formula	symmetry	functional	remark	volume [Å³ per atom]
CoRu3	Pmm2	r2SCAN	-	13
CoAgPtNiAl4	Pmmm	LDA	-	13
Ge9Si	I-4	OFR2	-	22
C9H8BrNS	P-1	rVV10	doubtful: the cell's symmetry or starting geometry may have kept it from a lower structure	11